Simulation summary

Crystal	Symmetry	Method	Remark	Heat of formation [eV atom⁻¹]
hexagonal HfSiC2	P63mc, No. 186	PBEsol	-	-0.05
rhombohedral Ti3C	R-3c, No. 167	optB88-vdW	doubtful: it includes the strain energy of another functional's geometry	-0.47
orthorhombic Sr3CaSO3	Amm2, No. 38	AM05	-	-2.69
monoclinic ZrPt2S2Se4	Cm, No. 8	BEEF-vdW	-	-0.70
hexagonal Nb4C2SiSn	P-6m2, No. 187	r2SCAN-L	doubtful: it includes the strain energy of another functional's geometry	-0.52
GdInAl3	I4mm	SevenNet-l3i5 (machine-learned potential)	not the ground state	-0.26
hexagonal Mo5WH6	P-62m, No. 189	r2SCAN	-	0.04
LaPdIn2Si	Imm2	PBEsol	-	-0.58